DFT results

Q: What does HSE06 give for V12Al3C8 [P63/mcm]?
A: The theoretical band gap is 0.00 eV.

Task: estimate the evGW0 result for SrMg2N2 [P-3m1].
Answer: theoretical band gap 3.51 eV

Task: estimate the DD-RSH-CAM with spin-orbit coupling result for Zn4Ti3Ge3O16 [R32].
Answer: theoretical band gap 6.60 eV

Task: estimate the HSE06 result for silver aluminum sulfide (Ag6Al8S15) [F23].
Answer: theoretical band gap 2.51 eV